compound, case, theory, remark, result
the reaction SiHCl2* → SiCl2* + H* on Ni/Si-terminated NiSi(111), -, RPBE//rev-vdW-DF2, not checked against measurements, "surface reaction energy ΔE, each adsorbate in its own cell -0.51 eV"
Mo(CH3)Cl* → Mo(CH3)* + Cl* on Mo(321), -, optB88-vdW//rev-vdW-DF2, this method puts whole depositions too far uphill, "surface reaction energy ΔE, each adsorbate in its own cell -0.30 eV"
"amorphous TiO2 with 4.1 OH per nm², carrying the product of O-H* + Ru(tmm)(CO)3 → O-Ru(CO)3(tmm·H)*", "reaction Ru(CO)3(tmm·H)* + H2 → RuH(CO)3(tmm·H)* + H* (with that H on an atom that held the fragment, and then RuC7H8O3 leaves to the gas), 1.46 nm² cell", r²SCAN+rVV10, not checked against measurements; one patch of a glass that a learned potential made, energy of the adsorbed products relative to the separated reactants -0.38 eV; reaction energy from the separated reactants to the separated products 0.50 eV; by-product desorption energy 0.88 eV
a-SiO2, "reaction Si-O + CH3OH → Si-OCH3 + H-O of one molecule with one Si-O bond, for one 1.64 Å Si–O bond chosen for its low-energy transition state, attacked Si coordinated by 4 O, leaving O by 2 Si, Si–O–Si angle 128°", rev-vdW-DF2 on r²SCAN+rVV10 geometries, the same calculation in r2SCAN+rVV10 missed its lab check on reaction energies; a learned potential made the glass, "net reaction energy E_rxn (reference: molecule in vacuum and empty glass matrix, negative values favorable) -0.59 eV"
elementary step *Al(CH3CH(CH2)CH3)2 → *Al(CH3CH(CH2)CH3) + *CH3CH(CH2)CH3 over the Al–Rh-terminated RhAl (110) facet, -, RPBE//rev-vdW-DF2, this method puts whole depositions too far uphill, "surface reaction energy ΔE, each adsorbate in its own cell -0.33 eV"
the reaction CHCHC(O)CHC* + O* → CCHC(O)CHC* + OH* on Ru(0001), -, optB88-vdW//rev-vdW-DF2, not checked against measurements, "surface reaction energy ΔE, each adsorbate in its own cell 0.45 eV"
amorphous HfO2 surface with an F coverage of 6.7 nm⁻², "ligand transfer F* + In(CH3)3 → CH3* + InF(CH3)2, which hands CH3 to a top Hf atom (originally bonded to 5 F and 1 O), periodic surface cell, 1.19 nm² in area", HSE06-D3(BJ)//r²SCAN+rVV10, "not checked against measurements; one patch of a glass that a learned potential made; the ligand ends on another atom; the surface is metastable, as it has a lower form", reaction energy from the separated reactants to the separated products 1.24 eV; E_des of the gaseous product 1.72 eV
CH3CH2CHC* → CH3CHCHC* + H* on W(110), -, optB88-vdW//rev-vdW-DF2, not checked against measurements, "surface reaction energy ΔE, each adsorbate in its own cell -0.46 eV"
the reaction Ta(CH3O)4* → Ta(CH3O)3* + CH3O* on Si-terminated TaSi2(10-12), -, rev-vdW-DF2, this method puts whole depositions too far uphill; the surface itself rearranges, "surface reaction energy ΔE, each adsorbate in its own cell -0.20 eV"
β-Si3N4(0001) with 6.0 OH and 6.0 NH per nm², "reaction O-H* + HfCp2Cl2 → O-Hf(C5H5)2Cl* + HCl (HfCp2Cl2 = dichlorobis(cyclopentadienyl)hafnium), 1.50 nm² cell", HSE06-D3(BJ)//r²SCAN+rVV10, not checked against measurements; the slab has a lower form, "energy of the adsorbed products relative to the separated reactants -0.40 eV; reaction energy from the separated reactants to the separated products 0.00 eV; overall reaction energy, separated reactants to separated products (annealed surface) -0.42 eV; by-product desorption energy 0.40 eV"
dissociation of Al(N(CH3)2)2Cl* into Al(N(CH3)2)2* and Cl* on Al/Ni-terminated NiAl(110), -, optB88-vdW//rev-vdW-DF2, this method puts whole depositions too far uphill, "surface reaction energy ΔE, each adsorbate in its own cell 0.86 eV"
the reaction SiH3Cl* → SiH2Cl* + H* on Si-terminated tetragonal MoSi2(112), -, r²SCAN+rVV10//rev-vdW-DF2, not checked against measurements, "surface reaction energy ΔE, each adsorbate in its own cell -1.24 eV"
*MoO2Cl2 + *SiH3 → *MoO2Cl + *SiH3Cl on Si-terminated Mo5Si3(110), -, rev-vdW-DF2, this method puts whole depositions too far uphill, "surface reaction energy ΔE, each adsorbate in its own cell 0.08 eV"
H2O_ad + O_ad → 2 OH_ad on the mixed Co–Si termination of CoSi2(110), -, optB88-vdW//rev-vdW-DF2, not checked against measurements, "surface reaction energy ΔE, each adsorbate in its own cell -0.17 eV"
surface reaction Mo(OH)Cl(ads) → MoCl(ads) + OH(ads) on Mo/N-terminated β-Mo2N(001), -, r²SCAN+rVV10//rev-vdW-DF2, this method puts whole depositions too far uphill, "surface reaction energy ΔE, each adsorbate in its own cell 0.80 eV"
the reaction SiI3CH3* → SiI2CH3* + I* on Si-terminated PtSi(011) (axes b < a < c), -, rev-vdW-DF2, not checked against measurements, "surface reaction energy ΔE, each adsorbate in its own cell -1.60 eV"
CHNH2* ⟶ CHNH* + H* at the Ni-terminated (100) facet of δ-phase Ni2Si (lattice constants b < a < c), -, RPBE//rev-vdW-DF2, not checked against measurements, "surface reaction energy ΔE, each adsorbate in its own cell -0.18 eV"
"(2×1) Si(100) with Cl on every dimer atom, one each", "etch step (*Ge)SiCl3 + Cl2(g) → *GeCl + SiCl4(g) (Cl2 breaking the last Si-Ge back bond; once the site has reacted with 2 Cl2; Ge in place of three of the site's Si neighbours), periodic surface cell, 1.18 nm² in area", RPBE//r²SCAN+rVV10, not checked against measurements; includes the strain of a crowded layer, reaction energy from the separated reactants to the separated products -4.79 eV
surface reaction Zn(C2H5)(ads) + IrCl3(ads) → Zn(C2H5)Cl(ads) + IrCl2(ads) on Ir(111), -, r²SCAN+rVV10//rev-vdW-DF2, this method puts whole depositions too far uphill; a bond is so stretched that an adsorbate may be little more than its pieces, "surface reaction energy ΔE, each adsorbate in its own cell -0.07 eV"
RuAl(110) with 9.0 F per nm² on the terrace, "etch step *AlF + *F → AlF2(g) (the Al is an adatom, and takes F from the terrace), periodic surface cell, 1.00 nm² in area", r²SCAN+rVV10, not checked against measurements; r2SCAN+rVV10's magnetism here may be an artefact, surface reaction energy before product desorption -0.35 eV
reaction Ni(Me-amd)* + H* → Ni* + HMe-amd* on Si-terminated NiSi2(111), "HMe-amd: N,N'-dimethylacetamidine, Me-amd: N,N'-dimethylacetamidinate", r²SCAN+rVV10//rev-vdW-DF2, this method puts whole depositions too far uphill, "surface reaction energy ΔE, each adsorbate in its own cell 0.84 eV"
hydroxylated m-ZrO2(001) (7.5 bridging OH nm⁻²), "reaction O-H* + O-Hf(NMe2)3* → (O)2Hf(NMe2)2* + HNMe2 (later ligand exchange; following O-H* + Hf(NMe2)4 → O-Hf(NMe2)3* + HNMe2; the grafted Hf is bonded to two O and one OH of the surface), slab model with a 1.07 nm² lateral cell", ωB97M-V//r²SCAN+rVV10, not checked against measurements, "best-site reaction energy, products separated 0.67 eV"
dissociation of adsorbed SiBrI into SiI* and Br* on Si-terminated Mo3Si(110), -, optB88-vdW//rev-vdW-DF2, not checked against measurements, "surface reaction energy ΔE, each adsorbate in its own cell 0.03 eV"
bare Cu(111), "reaction Ru(EtCp)2 → C14H17Ru* + H* (by C-H scission; Ru(EtCp)2 = bis(ethylcyclopentadienyl)ruthenium) at a full inhibitor layer of 2,2,6,6-tetramethyl-3,5-heptanedione (enol) (bound by Hthd → C11H19O2* + ½ H2; 1.3 per nm²), less one molecule per cell,, 1.48 nm² cell", rev-vdW-DF2//r²SCAN+rVV10, "not checked against measurements; no path to this product was searched; the inhibitors move aside, over an unknown barrier", energy of the adsorbed products relative to the separated reactants -0.55 eV
"TiSi2(131) surface step SiHF(ad) → SiH(ad) + F(ad) (Strukturbericht C54, Si/Ti-terminated, cell edges a < b < c)", -, RPBE//rev-vdW-DF2, not checked against measurements, "surface reaction energy ΔE, each adsorbate in its own cell -0.64 eV"
the reaction Rh(acac)(CO)2* + O* → Rh(acac)(CO)* + CO2* on Rh(111), acac: acetylacetonate, RPBE//rev-vdW-DF2, this method puts whole depositions too far uphill, "surface reaction energy ΔE, each adsorbate in its own cell 0.21 eV"
amorphous SiO_x network with stoichiometry x = 1.5 (represented by Si44O66), "reaction Si-O + HF → Si-F + H-O of one molecule with one Si-O bond, one bond picked for low TS energy, r = 1.66 Å, attacked Si coordination: 3 O + 1 Si, leaving O coordination: 2 Si, angle at leaving atom: 121°", PBE0-D3(BJ) on r²SCAN+rVV10 geometries, the same calculation in r2SCAN+rVV10 missed its lab check on reaction energies; the glass is a bond-switching model, "net reaction energy E_rxn (reference: molecule in vacuum and empty glass matrix, negative values favorable) -0.32 eV"
reaction Ti(CH3CH(CH3)OH)(CH3CH(CH3)O)(NH2)* → Ti(CH3CH(CH3)O)(NH2)* + CH3CH(CH3)OH* on N/Ti-terminated TiN(100), -, RPBE//rev-vdW-DF2, this method puts whole depositions too far uphill, "surface reaction energy ΔE, each adsorbate in its own cell 0.07 eV"
"disordered RuO2 layer on Ru(0001), with 3.8 OH per nm² (a model of ruthenium's native oxide)", "reaction O-H* + SiMe2(NMe2)2 → O-SiMe2(NMe2)* + HNMe2 (SiMe2(NMe2)2 = bis(dimethylamino)dimethylsilane), 1.57 nm² cell", r²SCAN+rVV10, not checked against measurements; one patch of a glass that a learned potential made, reaction energy from the separated reactants to the separated products -1.30 eV
CH2CHCH* → CHCHCH* + H* step on the Si-terminated IrSi(011) slab (axes b < a < c), -, RPBE//rev-vdW-DF2, not checked against measurements, "surface reaction energy ΔE, each adsorbate in its own cell 0.19 eV"
amorphous Al2O3 with 7.2 OH/nm², "reaction O-H* + Ru(tmm)(CO)3 → O-Ru(CO)3(tmm·H)* (Ru(tmm)(CO)3 = tricarbonyl(trimethylenemethane)ruthenium) at a full inhibitor layer of bis(dimethylamino)dimethylsilane (bound by SiMe2(NMe2)2 + H* → SiC4H12N* + C2H7N; 1.8 per nm²), less one molecule per cell,, 1.11 nm² of surface per supercell", r²SCAN+rVV10, not checked against measurements; one patch of a glass that a learned potential made; the slab has a lower form, energy of the adsorbed products relative to the separated reactants -0.09 eV